Calculated properties

With HSE06 on r2SCAN geometries, we obtain for a Ga atom (bonded to 4 O; to 5 O without the defect; 2.72 Å from the defect) at interstitial H (charge +1; as a hydroxyl; nearest metals Ga at 2.3 Å, Ga at 2.5 Å, Ga at 2.6 Å, Ga at 2.7 Å and Ga at 2.9 Å) in amorphous InGaO_x (In/Ga = 1/5) (remark: such values missed their lab check; a learned potential made the glass; the sign means little, as η is near 1) a quadrupole coupling C_Q of ⁷¹Ga of 21.8 MHz.
With HSE06 on r2SCAN geometries, we obtain for a Ga atom (bonded to 4 O; 3.23 Å from the defect) at interstitial H (charge -1; as a hydroxyl; nearest metals Zn at 2.3 Å, Zn at 2.4 Å, In at 3.0 Å, Ga at 3.0 Å and In at 3.0 Å) in InGaZnO<sub>4</sub> (amorphous, quench rate = 270 K/ps) (remark: such values missed their lab check; a learned potential made the glass; metals trap two of the electrons, and in HSE06 such forms are almost never as stable as charge +1) a quadrupole coupling C_Q of ⁷¹Ga of -21.0 MHz.
With LAK on r2SCAN geometries, we obtain for a Ga atom (bonded to 4 O; to 5 O without the defect; 2.40 Å from the defect) at an O vacancy (charge 0; the missing O was bonded to 3 Ga and 1 Zn; nearest metals Ga at 1.4 Å, Ga at 1.8 Å, Ga at 2.4 Å, Zn at 2.5 Å and Ga at 3.7 Å) in a-In–Ga–Zn–O with cation ratio In:Ga:Zn = 1:4:1 (remark: such values missed their lab check; a learned potential made the glass) a quadrupole coupling C_Q of ⁷¹Ga of -16.0 MHz.
With HSE06 on r2SCAN geometries, we obtain for a Ga atom (neighbours O at 1.83, 1.87, 1.88 and 2.03 Å; nearest metal Zn at 2.89 Å; 2.4 Å from the defect) at interstitial H (charge +1; as a hydroxyl; nearest metals Ga at 2.4 Å, Ga at 2.4 Å, Zn at 2.5 Å, Zn at 2.6 Å and Zn at 2.9 Å) in amorphous GaZnO_x (Ga/Zn = 1/1) (remark: such values missed their lab check; a learned potential made the glass) a quadrupole coupling C_Q of ⁷¹Ga of 29.0 MHz and a field-gradient asymmetry η of 0.88.
With LAK on r2SCAN geometries, we obtain for a Ga atom (bonded to 5 O at 1.86 to 1.98 Å) in a-In–Ga–Zn–O with cation ratio In:Ga:Zn = 3:2:1 (non-defective cell, melt-quench realization 7) (remark: such values missed their lab check; a learned potential made the glass; the sign means little, as η is near 1) a quadrupole coupling C_Q of ⁷¹Ga of 8.5 MHz.
With DFT-r2SCAN, we obtain for a Ga atom (bonded to 5 O; 2.40 Å from the defect) at interstitial H (charge -1; as a hydroxyl; nearest metals Ga at 2.4 Å, Ga at 2.4 Å, Ga at 2.5 Å, In at 2.6 Å and Ga at 3.1 Å) in amorphous InGaO_x (In/Ga = 1/2) (remark: such values missed their lab check; a learned potential made the glass; metals trap two of the electrons, and in HSE06 such forms are almost never as stable as charge +1; includes a lasting rearrangement of the glass; the sign means little, as η is near 1) a quadrupole coupling C_Q of ⁷¹Ga of -17.0 MHz and a field-gradient asymmetry η of 0.98.
With HSE06 on r2SCAN geometries, we obtain for a Ga atom (bonded to 4 O; 3.58 Å from the defect) at an O vacancy with one H 2.3 Å away (charge -1; as H on metal; the missing O was bonded to 1 In, 2 Ga and 1 Zn; the metals nearest to the vacant site are Ga at 1.6 Å, In at 1.7 Å, Ga at 2.5 Å, Zn at 2.6 Å and In at 3.7 Å) in a-In–Ga–Zn–O with cation ratio In:Ga:Zn = 1:2:1 (remark: such values missed their lab check; a learned potential made the glass; metals trap two of the electrons, and in HSE06 such forms are almost never as stable as charge +1) a quadrupole coupling C_Q of ⁷¹Ga of 24.4 MHz.
With DFT-r2SCAN, we obtain for a Ga atom (bonded to 4 O; 3.94 Å from the defect) at interstitial H (charge -1; as H on metal; nearest metals Zn at 1.7 Å, Zn at 1.8 Å, Zn at 2.7 Å, Zn at 3.0 Å and Zn at 3.3 Å) in amorphous GaZnO_x (Ga/Zn = 1/2) (remark: such values missed their lab check; a learned potential made the glass; usually not the lowest form at this charge; includes a lasting rearrangement of the glass) a quadrupole coupling C_Q of ⁷¹Ga of -19.0 MHz and a field-gradient asymmetry η of 0.43.
With DFT-r2SCAN, we obtain for a Ga atom (bonded to 5 O; to 4 O without the defect; 3.11 Å from the defect) at an O vacancy (charge +2; the missing O was bonded to 4 Ga; nearest metals Ga at 2.0 Å, Ga at 2.1 Å, Ga at 2.5 Å, Ga at 2.7 Å and Ga at 3.1 Å) in am-Ga<sub>2</sub>O<sub>3</sub> (remark: such values missed their lab check; a learned potential made the glass) a quadrupole coupling C_Q of ⁷¹Ga of 12.7 MHz and a field-gradient asymmetry η of 0.71.
Calculations on a Ga atom (bonded to 4 O; 3.67 Å from the defect) at interstitial H (charge -1; as H on metal; nearest metals Ga at 1.7 Å, In at 2.0 Å, Ga at 2.6 Å, In at 3.6 Å and Ga at 3.7 Å) in amorphous In-Ga oxide (In:Ga = 3:1) with HSE06 on r2SCAN geometries (remark: such values missed their lab check; a learned potential made the glass; usually not the lowest form at this charge) yield a quadrupole coupling C_Q of ⁷¹Ga of -20.9 MHz.
With DFT-r2SCAN, we obtain for a Ga atom (bonded to 4 O; to 5 O without the defect; 3.33 Å from the defect) at interstitial H (charge +1; as a hydroxyl; nearest metals Ga at 2.4 Å, Ga at 2.5 Å, Ga at 2.5 Å, Zn at 3.0 Å and Ga at 3.1 Å) in amorphous GaZnO_x (Ga/Zn = 5/1) (remark: such values missed their lab check; a learned potential made the glass) a quadrupole coupling C_Q of ⁷¹Ga of 8.6 MHz and a field-gradient asymmetry η of 0.82.
With DFT-r2SCAN, we obtain for a Ga atom (bonded to 4 O; 3.19 Å from the defect) at interstitial H (charge -1; as H on metal; nearest metals Ga at 1.5 Å, Ga at 2.5 Å, Ga at 2.8 Å, Ga at 3.0 Å and Ga at 3.1 Å) in amorphous GaZnO_x (Ga/Zn = 2/1) (remark: such values missed their lab check; a learned potential made the glass; usually not the lowest form at this charge; the sign means little, as η is near 1) a quadrupole coupling C_Q of ⁷¹Ga of 11.8 MHz and a field-gradient asymmetry η of 0.93.
With DFT-r2SCAN, we obtain for a Ga atom (bonded to 4 O; 3.42 Å from the defect) at interstitial H (charge +1; as a hydroxyl; nearest metals In at 2.5 Å, In at 2.5 Å, In at 2.7 Å, Zn at 3.0 Å and In at 3.3 Å) in a-In–Ga–Zn–O with cation ratio In:Ga:Zn = 2:1:2 (remark: such values missed their lab check; a learned potential made the glass) a quadrupole coupling C_Q of ⁷¹Ga of 7.8 MHz and a field-gradient asymmetry η of 0.53.
With r2SCAN with semicore states, we obtain for a Ga atom (bonded to 4 O at 1.81 to 1.91 Å) in amorphous In-Ga-Zn oxide (In:Ga:Zn = 2:3:1) (defect-free, quenched sample 3) (remark: such values missed their lab check; a learned potential made the glass) a quadrupole coupling C_Q of ⁷¹Ga of 9.8 MHz.
With LAK on r2SCAN geometries, we obtain for a Ga atom (bonded to 4 O; to 5 O without the defect; 2.81 Å from the defect) at interstitial H (charge -1; as a hydroxyl; nearest metals Zn at 2.5 Å, Ga at 2.5 Å, Zn at 2.6 Å, Ga at 2.7 Å and Zn at 2.8 Å) in amorphous In-Ga-Zn oxide (In:Ga:Zn = 1:1:2) (remark: such values missed their lab check; a learned potential made the glass; metals trap two of the electrons, and in HSE06 such forms are almost never as stable as charge +1; includes a lasting rearrangement of the glass) a quadrupole coupling C_Q of ⁷¹Ga of 20.4 MHz.
Calculations on a Ga atom (bonded to 5 O; 2.85 Å from the defect) at interstitial H (charge -1; as H on metal; nearest metals Ga at 1.7 Å, In at 2.2 Å, In at 2.8 Å, Ga at 2.9 Å and Ga at 3.1 Å) in amorphous InGaO_x (In/Ga = 2/1) with LAK on r2SCAN geometries (remark: such values missed their lab check; a learned potential made the glass; the structure isn't a minimum in HSE06; usually not the lowest form at this charge) yield a quadrupole coupling C_Q of ⁷¹Ga of 21.0 MHz.
With HSE06 on r2SCAN geometries, we obtain for a Ga atom (bonded to 4 O; 3.67 Å from the defect) at an O vacancy holding one H (charge +1; as H on metal; the missing O was bonded to 1 Ga and 3 Zn; nearest metals Zn at 1.9 Å, Zn at 1.9 Å, Ga at 2.4 Å, Zn at 3.0 Å and Ga at 3.4 Å) in amorphous In-Ga-Zn oxide (In:Ga:Zn = 1:3:2) (remark: such values missed their lab check; a learned potential made the glass) a quadrupole coupling C_Q of ⁷¹Ga of -21.4 MHz.
Calculations on a Ga atom (bonded to 4 O at 1.84 to 1.87 Å) in amorphous In-Ga oxide (In:Ga = 1:1) (defect-free, quenched sample 7) with LAK on r2SCAN geometries (remark: such values missed their lab check; a learned potential made the glass; the sign means little, as η is near 1) yield a quadrupole coupling C_Q of ⁷¹Ga of 7.8 MHz.
With DFT-r2SCAN, we obtain for a Ga atom (bonded to 5 O; 3.87 Å from the defect) at interstitial H (charge -1; as a hydroxyl; nearest metals Zn at 2.4 Å, Zn at 2.4 Å, Ga at 2.8 Å, In at 2.9 Å and Ga at 3.0 Å) in a-In–Ga–Zn–O with cation ratio In:Ga:Zn = 2:1:1 (remark: such values missed their lab check; a learned potential made the glass; it may ionize in a larger cell; metals trap two of the electrons, and in HSE06 such forms are almost never as stable as charge +1) a quadrupole coupling C_Q of ⁷¹Ga of 22.0 MHz and a field-gradient asymmetry η of 0.29.
With HSE06 on r2SCAN geometries, we obtain for a Ga atom (bonded to 4 O; 3.41 Å from the defect) at interstitial H (charge -1; as H on metal; nearest metals Zn at 1.7 Å, Zn at 1.8 Å, Zn at 2.9 Å, Zn at 3.0 Å and Ga at 3.1 Å) in amorphous GaZnO_x (Ga/Zn = 1/5) (remark: such values missed their lab check; a learned potential made the glass; usually not the lowest form at this charge) a quadrupole coupling C_Q of ⁷¹Ga of 17.1 MHz.